{"compound": "manganese platinum phosphide (MnPt5P)", "space_group": "P4/mmm, no. 123", "system": "V_Mn⁰ defect, 28 atoms per supercell, pure elements as reference", "method": "AM05", "remark": "doubtful: it includes the strain energy of another functional's geometry", "E_f [eV]": 2.51}
{"compound": "RbNa2H3", "space_group": "Immm", "system": "(100) surface, 7.6 Å film", "method": "HSE", "calculated band-gap energy [eV]": 3.60}
{"compound": "Nb-Au compound NbAu2", "space_group": "P6/mmm, no. 191", "system": "Si_Au defect, 1/18 substitution", "method": "HSE", "DOS near EF (about ±0.4 eV) [states/eV per atom]": 0.394}
{"compound": "VPO4F", "space_group": "P-1, no. 2", "system": "P_V⁰ defect (site 2 of 2), 28 atoms per supercell, pure elements as reference", "method": "HSE", "remark": "doubtful: it includes the strain energy of another functional's geometry", "E_f [eV]": 3.38}
{"compound": "KZnB3O6", "space_group": "P-1", "system": "Bi substituting for Zn, 1 in 4", "method": "GGA-PBEsol", "calculated largest spacing between adjacent energy levels near the Fermi level [eV]": 2.310, "calculated HOMO-LUMO energy gap ΔEHL [eV]": 0.895}
{"compound": "BiCrS3", "space_group": "P-1", "system": "Pb substituting for Bi, 1 in 6", "method": "rVV10", "total magnetization of the cell [Bohr magnetons]": 17.04, "highest spin moment of any atom [Bohr magnetons]": 2.822}
{"compound": "Y6PAs5", "space_group": "C2/m, no. 12", "system": "V_As⁰ defect (site 1 of 3), 36-atom supercell", "method": "r²SCAN", "average displacement of first-nearest-neighbor atoms away from the defect site [Å]": 0.056, "maximum change in position of a host atom [Å]": 0.067}
{"compound": "barium titanium oxide (BaTiO3)", "space_group": "Pm, no. 6", "system": "Ge_O defect (next to 1 Ti), 1/18 substitution", "method": "HSE", "ΔE_sub [eV]": 9.01}
{"compound": "LiAlSi2O6", "space_group": "C222, no. 21", "system": "S_O defect (3-fold site), 1/18 substitution", "method": "SevenNet-l3i5 (machine-learned potential)", "ΔE_sub [eV]": 4.13}
{"compound": "magnesium chromium cobalt sulfide (Mg2CrCo3S8)", "space_group": "R-3m, no. 166", "system": "S_Mg⁰ defect, 28 atoms per supercell, pure elements as reference", "method": "MS-B86bl", "remark": "not the ground state; doubtful: it includes the strain energy of another functional's geometry", "E_f [eV]": 4.61}
{"compound": "barium copper arsenide (BaCuAs)", "space_group": "I41md, no. 109", "system": "S_As defect, 1/10 substitution", "method": "r²SCAN", "lattice parameter a [Å]": 4.483, "cell parameter along the c axis [Å]": 14.95, "mean dopant-site bond length (CN = 3) [Å]": 2.912, "ΔV_atom/V_atom [%]": 0.558}
{"compound": "Cd2HgS2Te(100) surface", "space_group": "Imm2, no. 44", "system": "12.9 Å slab", "method": "LDA", "valence band maximum below the vacuum level [eV]": 5.64}
{"compound": "LaPdGa", "space_group": "P31m", "system": "In substituting for Ga, 1 in 9", "method": "r²SCAN+SOC", "remark": "doubtful: it includes the strain energy of another functional's geometry", "ΔE_sub [eV]": 0.06}
{"compound": "MgPbSSe", "space_group": "P-6m2", "system": "neutral S-on-Se antisite, 32-atom cell", "method": "r²SCAN0", "calculated largest spacing between adjacent energy levels near the Fermi level [eV]": 1.995, "calculated HOMO-LUMO energy gap ΔEHL [eV]": 1.995}
{"compound": "hexagonal Ni3In", "system": "Au_Ni defect, 1/18 substitution", "method": "MACE-MPA-0 (machine-learned potential)", "ΔE_sub [eV]": 0.21}
{"compound": "Cu2Sb-type MnAlGe", "space_group": "P4/nmm, no. 129", "system": "Ru_Mn defect, 1/8 substitution", "method": "r²SCAN", "DOS near EF (about ±0.4 eV) [states/eV per atom]": 0.389, "electron spin polarization in an energy window around EF [%]": 11.97, "total magnetization of the cell [Bohr magnetons]": 17.42, "highest spin moment of any atom [Bohr magnetons]": 2.790}